rev-vdW-DF2 gives Cu2O in Pn-3m (+1.5% uniaxial strain along [110]) a calculated E_gap of 0.6 eV. Experimentally, unstrained Cu2O (Pn-3m) has a band gap of 2.0 eV (0 K).
rVV10 gives 1T-MnSe2 ((0001) plane strained biaxially by +2.25%) a DOS within ~0.2 eV of EF of 0.488 states/eV per atom, a mean magnitude of the group velocity on the Fermi surface of 2.951 10⁵ m/s, a near-EF spin polarization of -6.09 %, a maximum spin magnetic moment on a single atom of 3.134 Bohr magnetons, a strain energy of 4.829 meV/atom and a half-trace of the in-plane stress tensor (compression negative) of 1.744 GPa. As measured, unstrained MnSe2 (pyrite, Pa-3) has an ordered moment of 5 μB (for Mn).
r²SCANh predicts that KYTe2 in #160 has a calculated E_gap of 2.3 eV.
GGA-PBEsol predicts that Au2CuAgIn8 in #139 has a DOS within ~0.4 eV of EF of 0.332 states/eV per atom, a maximum phonon frequency at Γ (simulation cell) of 165.5 cm^-1 and a ΔE_mix vs. P4/mmm AuCuIn4 and P4/mmm AuAgIn4 of 0.841 meV/atom.
mBEEF gives Ta2NbB6 in #191 an atomic volume of 9 A^3/atom.
PBEsol+U predicts that Nd2AuZnSi2 in #187 (at 6 GPa) has a calculated E_gap of 0.0 eV.
r²SCAN gives RbBe2F5 in C2 (+2.25% shear strain between [001] and [010]) a strain energy of 0.389 meV/atom and a shear stress of 0.393 GPa.
GGA-PBEsol predicts that In4P2AsSb in #160 has an elastic stiffness coefficient c44 of 22.77 GPa, a Voigt-Reuss-Hill Poisson ratio ν_VRH of 0.302, a Vickers hardness (empirical model) of 3.837 GPa, a longitudinal acoustic velocity (polycrystalline average) of 4.122 km s⁻¹, a transverse wave speed cT in a polycrystalline solid of 2.195 km s⁻¹ and a θD from the mean sound velocity of 239.7 K.
MS-B86bl predicts that Mo4PdSi5 in #123 (lattice fixed to that of Ru4PdSi5) has a calculated E_gap of 0.0 eV.
BEEF-vdW predicts that CdZnSn2O6 in #146 has an atomic volume of 13 A^3/atom.
PET-OMat-S (machine-learned potential) gives AgInSSe in #24 an atomic volume of 27 A^3/atom.
r²SCAN gives GaAl5NAs5 in #156 (remark: without LO-TO splitting) a top zone-centre optical mode of 727 cm^-1.
r²SCAN gives ordered Mg0.5Zn0.5O in #186 an atomic volume of 12 A^3/atom.
r²SCAN+rVV10 predicts that Mg2Y3Lu in #123 (remark: doubtful: it includes the strain energy of another functional's geometry) has a formation enthalpy of -0.1 eV per atom.
BEEF-vdW gives V6Mo3Al2Zn in Immm a DOS within ~0.4 eV of EF of 1.094 states/eV per atom and a ΔE_mix vs. Fm-3m V2MoAl and Fm-3m V2MoZn of -0.841 meV/atom.
HISS gives Cs3LuBrCl5 in #1 (remark: without LO-TO splitting) a top zone-centre optical mode of 266 cm^-1.